Computed values

With binary-encounter-Bethe (BEB) theory on Hartree-Fock orbitals with an ωB97M-V threshold, we obtain for gaseous InMe(iBu) (name: isobutyl(methyl)indium) (remark: not checked against measurements) a total electron-impact ionization cross section at 8 eV of 0.351 Å², a total electron-impact ionization cross section at 10 eV of 0.906 Å², a total electron-impact ionization cross section at 12 eV of 1.58 Å², a total electron-impact ionization cross section at 15 eV of 3.25 Å², a total electron-impact ionization cross section at 20 eV of 7.19 Å² and a total electron-impact ionization cross section at 30 eV of 12.7 Å².
Calculations on gaseous SnMe(NH2)2 (name: diamido(methyl)tin) with binary-encounter-Bethe (BEB) theory on Hartree-Fock orbitals with an ωB97M-V threshold (remark: not checked against measurements) yield a total electron-impact ionization cross section at 8 eV of 0.132 Å², a total electron-impact ionization cross section at 10 eV of 0.484 Å², a total electron-impact ionization cross section at 12 eV of 1.09 Å², a total electron-impact ionization cross section at 15 eV of 2.41 Å², a total electron-impact ionization cross section at 20 eV of 5.10 Å² and a total electron-impact ionization cross section at 30 eV of 8.81 Å².
With binary-encounter-Bethe (BEB) theory on Hartree-Fock orbitals with an ωB97M-V threshold, we obtain for gaseous Hf(NMe2)3(OiPr) (name: tris(dimethylamido)(isopropoxo)hafnium) (remark: not checked against measurements; Hartree-Fock's electronic state may differ from DFT's) a total electron-impact ionization cross section at 8 eV of 0.0627 Å², a total electron-impact ionization cross section at 10 eV of 0.727 Å², a total electron-impact ionization cross section at 12 eV of 1.79 Å², a total electron-impact ionization cross section at 15 eV of 4.58 Å², a total electron-impact ionization cross section at 20 eV of 12.1 Å² and a total electron-impact ionization cross section at 30 eV of 23.8 Å².
Calculations on gaseous WCp2H (name: bis(cyclopentadienyl)hydridotungsten) with binary-encounter-Bethe (BEB) theory on Hartree-Fock orbitals with an ωB97M-V threshold (remark: not checked against measurements; Hartree-Fock's electronic state may differ from DFT's) yield a total electron-impact ionization cross section at 8 eV of 0.525 Å², a total electron-impact ionization cross section at 10 eV of 1.54 Å², a total electron-impact ionization cross section at 12 eV of 3.57 Å², a total electron-impact ionization cross section at 15 eV of 6.57 Å², a total electron-impact ionization cross section at 20 eV of 12.3 Å² and a total electron-impact ionization cross section at 30 eV of 20.5 Å².
Calculations on gaseous ZrCl(OH) (name: chloro(hydroxo)zirconium) with binary-encounter-Bethe (BEB) theory on Hartree-Fock orbitals with an ωB97M-V threshold (remark: not checked against measurements; its ionization threshold is unsure; Hartree-Fock's electronic state may differ from DFT's; a ground state's spin is unsure) yield a total electron-impact ionization cross section at 8 eV of 0.273 Å², a total electron-impact ionization cross section at 10 eV of 0.807 Å², a total electron-impact ionization cross section at 12 eV of 1.33 Å², a total electron-impact ionization cross section at 15 eV of 2.74 Å², a total electron-impact ionization cross section at 20 eV of 5.01 Å² and a total electron-impact ionization cross section at 30 eV of 7.71 Å².
With binary-encounter-Bethe (BEB) theory on Hartree-Fock orbitals with an ωB97M-V threshold, we obtain for gaseous SrBr (name: strontium monobromide) (remark: not checked against measurements) a total electron-impact ionization cross section at 8 eV of 1.82 Å², a total electron-impact ionization cross section at 10 eV of 2.83 Å², a total electron-impact ionization cross section at 12 eV of 4.37 Å², a total electron-impact ionization cross section at 15 eV of 6.36 Å², a total electron-impact ionization cross section at 20 eV of 8.39 Å² and a total electron-impact ionization cross section at 30 eV of 9.97 Å².
With binary-encounter-Bethe (BEB) theory on Hartree-Fock orbitals with an ωB97M-V threshold, we obtain for gaseous Mn(O2CH) (name: (formato)manganese) (remark: not checked against measurements; Hartree-Fock's electronic state may differ from DFT's) a total electron-impact ionization cross section at 8 eV of 0.115 Å², a total electron-impact ionization cross section at 10 eV of 0.524 Å², a total electron-impact ionization cross section at 12 eV of 0.866 Å², a total electron-impact ionization cross section at 15 eV of 1.54 Å², a total electron-impact ionization cross section at 20 eV of 2.82 Å² and a total electron-impact ionization cross section at 30 eV of 4.98 Å².
Calculations on gaseous Bi(vinyl)2 (name: divinylbismuth) with binary-encounter-Bethe (BEB) theory on Hartree-Fock orbitals with an ωB97M-V threshold (remark: not checked against measurements) yield a total electron-impact ionization cross section at 8 eV of 0.246 Å², a total electron-impact ionization cross section at 10 eV of 0.782 Å², a total electron-impact ionization cross section at 12 eV of 1.98 Å², a total electron-impact ionization cross section at 15 eV of 3.98 Å², a total electron-impact ionization cross section at 20 eV of 7.10 Å² and a total electron-impact ionization cross section at 30 eV of 11.4 Å².
Calculations on gaseous ZnMe(NEt2) (name: (diethylamido)(methyl)zinc) with binary-encounter-Bethe (BEB) theory on Hartree-Fock orbitals with an ωB97M-V threshold (remark: not checked against measurements) yield a total electron-impact ionization cross section at 8 eV of 0.133 Å², a total electron-impact ionization cross section at 10 eV of 0.585 Å², a total electron-impact ionization cross section at 12 eV of 1.15 Å², a total electron-impact ionization cross section at 15 eV of 2.70 Å², a total electron-impact ionization cross section at 20 eV of 6.63 Å² and a total electron-impact ionization cross section at 30 eV of 12.5 Å².
Calculations on gaseous AlMe(NMe2)2 (name: bis(dimethylamido)(methyl)aluminium) with binary-encounter-Bethe (BEB) theory on Hartree-Fock orbitals with an ωB97M-V threshold (remark: not checked against measurements) yield a total electron-impact ionization cross section at 8 eV of 0.0235 Å², a total electron-impact ionization cross section at 10 eV of 0.495 Å², a total electron-impact ionization cross section at 12 eV of 1.22 Å², a total electron-impact ionization cross section at 15 eV of 2.95 Å², a total electron-impact ionization cross section at 20 eV of 7.57 Å² and a total electron-impact ionization cross section at 30 eV of 14.5 Å².
With binary-encounter-Bethe (BEB) theory on Hartree-Fock orbitals with an ωB97M-V threshold, we obtain for gaseous HfEt(NMe2)2 (name: bis(dimethylamido)(ethyl)hafnium) (remark: not checked against measurements; Hartree-Fock's electronic state may differ from DFT's) a total electron-impact ionization cross section at 8 eV of 0.709 Å², a total electron-impact ionization cross section at 10 eV of 1.46 Å², a total electron-impact ionization cross section at 12 eV of 2.72 Å², a total electron-impact ionization cross section at 15 eV of 5.11 Å², a total electron-impact ionization cross section at 20 eV of 10.6 Å² and a total electron-impact ionization cross section at 30 eV of 18.5 Å².
Calculations on gaseous In(C5Me5)Me2 (name: dimethyl(pentamethylcyclopentadienyl)indium) with binary-encounter-Bethe (BEB) theory on Hartree-Fock orbitals with an ωB97M-V threshold (remark: not checked against measurements) yield a total electron-impact ionization cross section at 8 eV of 0.607 Å², a total electron-impact ionization cross section at 10 eV of 1.85 Å², a total electron-impact ionization cross section at 12 eV of 3.23 Å², a total electron-impact ionization cross section at 15 eV of 5.96 Å², a total electron-impact ionization cross section at 20 eV of 13.4 Å² and a total electron-impact ionization cross section at 30 eV of 24.0 Å².
Calculations on gaseous Rh(NMe2) (name: (dimethylamido)rhodium) with binary-encounter-Bethe (BEB) theory on Hartree-Fock orbitals with an ωB97M-V threshold (remark: not checked against measurements; Hartree-Fock's electronic state may differ from DFT's) yield a total electron-impact ionization cross section at 8 eV of 0.143 Å², a total electron-impact ionization cross section at 10 eV of 0.787 Å², a total electron-impact ionization cross section at 12 eV of 1.62 Å², a total electron-impact ionization cross section at 15 eV of 3.27 Å², a total electron-impact ionization cross section at 20 eV of 6.37 Å² and a total electron-impact ionization cross section at 30 eV of 10.6 Å².
With binary-encounter-Bethe (BEB) theory on Hartree-Fock orbitals with an ωB97M-V threshold, we obtain for gaseous Al(acac) (name: (acetylacetonato)aluminium) (remark: not checked against measurements) a total electron-impact ionization cross section at 8 eV of 0.298 Å², a total electron-impact ionization cross section at 10 eV of 1.23 Å², a total electron-impact ionization cross section at 12 eV of 2.25 Å², a total electron-impact ionization cross section at 15 eV of 3.64 Å², a total electron-impact ionization cross section at 20 eV of 6.66 Å² and a total electron-impact ionization cross section at 30 eV of 11.5 Å².
Calculations on gaseous HfCp2F (name: bis(cyclopentadienyl)fluorohafnium) with binary-encounter-Bethe (BEB) theory on Hartree-Fock orbitals with an ωB97M-V threshold (remark: not checked against measurements; Hartree-Fock's electronic state may differ from DFT's) yield a total electron-impact ionization cross section at 8 eV of 0.566 Å², a total electron-impact ionization cross section at 10 eV of 1.42 Å², a total electron-impact ionization cross section at 12 eV of 3.08 Å², a total electron-impact ionization cross section at 15 eV of 5.31 Å², a total electron-impact ionization cross section at 20 eV of 10.4 Å² and a total electron-impact ionization cross section at 30 eV of 18.2 Å².
With binary-encounter-Bethe (BEB) theory on Hartree-Fock orbitals with an ωB97M-V threshold, we obtain for gaseous HfF (name: hafnium monofluoride) (remark: not checked against measurements; its ionization threshold is unsure; Hartree-Fock's electronic state may differ from DFT's) a total electron-impact ionization cross section at 8 eV of 0.276 Å², a total electron-impact ionization cross section at 10 eV of 1.36 Å², a total electron-impact ionization cross section at 12 eV of 2.30 Å², a total electron-impact ionization cross section at 15 eV of 3.35 Å², a total electron-impact ionization cross section at 20 eV of 4.54 Å² and a total electron-impact ionization cross section at 30 eV of 5.85 Å².